Calculated properties

compound; system; theory; remark; result
terbium-doped ZrO2 in the polar Pca2_1 phase, Tb on 6.25% of cation sites with compensating V_O on 1.56% of O sites; stress-free, Zr30Tb2O63 SQS supercell, one configuration; r²SCAN+rVV10; -; "average transverse effective charge Z*T of Tb 4.04 e; average transverse effective charge Z*T of Zr 5.35 e; average transverse effective charge Z*T of O -2.67 e"
tetragonal (P42/nmc) Hf0.5Zr0.5O2 with Tb on 12.5% of the cation sites and compensating vacancies on 3.12% of the O sites; stress-free, one quasi-random Hf14Zr14Tb4O62 cell; r²SCAN+rVV10; "the tetragonal cell is distorted, and is tetragonal only on average; nearer to cubic than to tetragonal"; "average transverse effective charge Z*T of Tb 4.04 e; average transverse effective charge Z*T of Hf 5.24 e; average transverse effective charge Z*T of Zr 5.35 e; average transverse effective charge Z*T of O -2.65 e"